First-principles data

| formula | symmetry | theory | result |
|---|---|---|---|
| Hf$_2$Al | I4/mcm | r2SCAN meta-GGA | number of 5d electrons per hafnium atom in filled states 3.0; Hf 5d-band center vs. E$_F$ (occupied states) -1.19 eV; number of 3p electrons per aluminum atom in filled states 2.5; Al 3p-band center vs. E$_F$ (occupied states) -2.31 eV |
| CaIn$_6$Bi$_2$ | C2/m | r²SCAN+rVV10 | number of 5s electrons per indium atom in filled states 1.3; In 5s-band center vs. E$_F$ (occupied states) -5.05 eV; number of 5p electrons per indium atom in filled states 1.9; number of 6s electrons per bismuth atom in filled states 1.8; Bi 6s-band center vs. E$_F$ (occupied states) -10.78 eV; number of 6p electrons per bismuth atom in filled states 3.4 |
| RhIrAsO6 | P-31c | r2SCAN meta-GGA | number of 4p electrons per arsenic atom in filled states 1.1; As 4p-band center vs. E$_F$ (occupied states) -7.49 eV; number of 2p electrons per oxygen atom in filled states 4.9; O 2p-band center vs. E$_F$ (occupied states) -4.96 eV |
| LaSb$_3$O$_9$ | Cmcm | r2SCAN meta-GGA | number of 5d electrons per lanthanum atom in filled states 1.0; La 5d-band center vs. VBM (occupied states) -2.83 eV; number of 4f electrons per lanthanum atom in filled states 0.2; La 4f-band center vs. VBM (occupied states) -1.96 eV; number of 5s electrons per antimony atom in filled states 0.7; Sb 5s-band center vs. VBM (occupied states) -8.21 eV |
| NbPt14Zn | P4/mmm | r2SCAN meta-GGA | number of 4d electrons per niobium atom in filled states 4.0; Nb 4d-band center vs. E$_F$ (occupied states) -3.80 eV; number of 5d electrons per platinum atom in filled states 9.0; Pt 5d-band center vs. E$_F$ (occupied states) -3.43 eV; number of 3d electrons per zinc atom in filled states 10; Zn 3d-band center vs. E$_F$ (occupied states) -7.17 eV |
| La4GaC | Cmc21 | r2SCAN meta-GGA | number of 5d electrons per lanthanum atom in filled states 2.1; La 5d-band center vs. E$_F$ (occupied states) -1.60 eV; number of 4f electrons per lanthanum atom in filled states 0.2; La 4f-band center vs. E$_F$ (occupied states) -1.38 eV; number of 4s electrons per gallium atom in filled states 1.2; Ga 4s-band center vs. E$_F$ (occupied states) -5.78 eV |
| HfTaCo2H6 | Amm2 | r2SCAN meta-GGA | number of 5d electrons per hafnium atom in filled states 3.2; Hf 5d-band center vs. E$_F$ (occupied states) -4.31 eV; number of 5d electrons per tantalum atom in filled states 4.1; Ta 5d-band center vs. E$_F$ (occupied states) -4.01 eV; number of 3d electrons per cobalt atom in filled states 7.9; Co 3d-band center vs. E$_F$ (occupied states) -2.47 eV |
| SrPdP$_2$O$_7$ | Imma | r2SCAN meta-GGA | number of 4d electrons per palladium atom in filled states 8.6; Pd 4d-band center vs. VBM (occupied states) -2.75 eV; number of 3p electrons per phosphorus atom in filled states 1.1; P 3p-band center vs. VBM (occupied states) -7.32 eV; number of 2p electrons per oxygen atom in filled states 5.0; O 2p-band center vs. VBM (occupied states) -5.01 eV |
| Cs$_8$In$_2$O$_7$ | P2$_1$/c | r²SCAN+rVV10 | number of 2p electrons per oxygen atom in filled states 5.2; O 2p-band center vs. VBM (occupied states) -0.71 eV |
| BiPtTeO$_6$ | P$\bar{3}$1c | r2SCAN meta-GGA | number of 5s electrons per tellurium atom in filled states 1.0; Te 5s-band center vs. E$_F$ (occupied states) -11.27 eV; number of 5p electrons per tellurium atom in filled states 1.4; Te 5p-band center vs. E$_F$ (occupied states) -8.03 eV; number of 2p electrons per oxygen atom in filled states 4.8; O 2p-band center vs. E$_F$ (occupied states) -5.55 eV |
| URu2Zn20 | Fd-3m | r2SCAN meta-GGA | number of 3d electrons per zinc atom in filled states 10; Zn 3d-band center vs. E$_F$ (occupied states) -7.35 eV |
| C$_{30}$H$_{26}$Cu$_3$N$_4$O$_{10}$ | P$\bar{1}$ | r²SCAN+rVV10 | number of 2p electrons per nitrogen atom in filled states 3.2; N 2p-band center vs. VBM (occupied states) -5.97 eV; number of 1s electrons per hydrogen atom in filled states 0.6; H 1s-band center vs. VBM (occupied states) -6.54 eV; number of 3d electrons per copper atom in filled states 9.2; Cu 3d-band center vs. VBM (occupied states) -2.95 eV |
| Y$_2$CSb | P6$_3$/mmc | r2SCAN meta-GGA | number of 4d electrons per yttrium atom in filled states 1.9; number of 2p electrons per carbon atom in filled states 3.4; C 2p-band center vs. E$_F$ (occupied states) -1.66 eV; number of 5s electrons per antimony atom in filled states 1.6; Sb 5s-band center vs. E$_F$ (occupied states) -9.24 eV; number of 5p electrons per antimony atom in filled states 3.6 |
| CrTi$_3$Se$_6$ | R$\bar{3}$ | r2SCAN meta-GGA | number of 3d electrons per chromium atom in filled states 4.8; Cr 3d-band center vs. E$_F$ (occupied states) -2.41 eV; number of 3d electrons per titanium atom in filled states 2.8; Ti 3d-band center vs. E$_F$ (occupied states) -2.85 eV; number of 4p electrons per selenium atom in filled states 4.6; Se 4p-band center vs. E$_F$ (occupied states) -3.74 eV |
| LaPdSbO$_6$ | P312 | r2SCAN meta-GGA | number of 5d electrons per lanthanum atom in filled states 1.0; La 5d-band center vs. VBM (occupied states) -2.91 eV; number of 4f electrons per lanthanum atom in filled states 0.2; La 4f-band center vs. VBM (occupied states) -1.83 eV; number of 4d electrons per palladium atom in filled states 7.8; Pd 4d-band center vs. VBM (occupied states) -3.39 eV |
| Cs$_5$AgF$_6$ | C2/m | r2SCAN meta-GGA | number of 5p electrons per cesium atom in filled states 5.9; Cs 5p-band center vs. VBM (occupied states) -6.73 eV; number of 4d electrons per silver atom in filled states 9.9; Ag 4d-band center vs. VBM (occupied states) -1.22 eV; number of 2p electrons per fluorine atom in filled states 5.8; F 2p-band center vs. VBM (occupied states) -2.02 eV |
| Mn$_2$Pd$_8$As | P4/mmm | r2SCAN meta-GGA | number of 4p electrons per arsenic atom in filled states 3.4; As 4p-band center vs. E$_F$ (occupied states) -5.01 eV |
| Cs$_2$TlSbF$_6$ | R3 | r2SCAN meta-GGA | number of 5s electrons per antimony atom in filled states 1.6; Sb 5s-band center vs. VBM (occupied states) -5.76 eV; number of 5p electrons per antimony atom in filled states 1.2; Sb 5p-band center vs. VBM (occupied states) -4.57 eV; number of 2p electrons per fluorine atom in filled states 5.7; F 2p-band center vs. VBM (occupied states) -3.54 eV |
| Na$_2$SrCl$_4$ | Cmcm | r²SCAN+rVV10 | number of 3p electrons per chlorine atom in filled states 5.8; Cl 3p-band center vs. VBM (occupied states) -1.14 eV |
| CsSbS$_6$ | P2$_1$/c | r²SCAN+rVV10 | number of 5p electrons per cesium atom in filled states 6.0; Cs 5p-band center vs. VBM (occupied states) -7.90 eV; number of 5s electrons per antimony atom in filled states 1.8; Sb 5s-band center vs. VBM (occupied states) -8.10 eV; number of 5p electrons per antimony atom in filled states 2.5; number of 3p electrons per sulfur atom in filled states 4.3 |
| CoC$_4$O$_4$·6H$_2$O | P2$_1$/c | r²SCAN+U+rVV10 | number of 2p electrons per oxygen atom in filled states 4.9; O 2p-band center vs. VBM (occupied states) -4.04 eV |
| ErPtGe$_2$ | Immm | r2SCAN meta-GGA | number of 5d electrons per erbium atom in filled states 2.1; Er 5d-band center vs. E$_F$ (occupied states) -3.22 eV; number of 5d electrons per platinum atom in filled states 8.9; Pt 5d-band center vs. E$_F$ (occupied states) -4.53 eV; number of 4s electrons per germanium atom in filled states 1.4; Ge 4s-band center vs. E$_F$ (occupied states) -9.35 eV |
| Tl3Pu2Br8 | C2/m | r²SCAN+U | number of 6s electrons per thallium atom in filled states 1.9; Tl 6s-band center vs. E$_F$ (occupied states) -6.06 eV; number of 6p electrons per thallium atom in filled states 0.8; number of 6d electrons per plutonium atom in filled states 1.5; number of 5f electrons per plutonium atom in filled states 5.6; Pu 5f-band center vs. E$_F$ (occupied states) -1.38 eV |
| Tl$_3$Pb$_2$PaS$_6$ | C2/m | r²SCAN+rVV10 | number of 6s electrons per thallium atom in filled states 1.9; Tl 6s-band center vs. VBM (occupied states) -3.90 eV; number of 6p electrons per thallium atom in filled states 0.9; number of 6s electrons per lead atom in filled states 1.9; Pb 6s-band center vs. VBM (occupied states) -6.39 eV; number of 6p electrons per lead atom in filled states 1.5 |